First-principles data

According to PBEsol, Ni2GaGe2 in Pmmn has an average volume per atom of 14 Å³ per atom.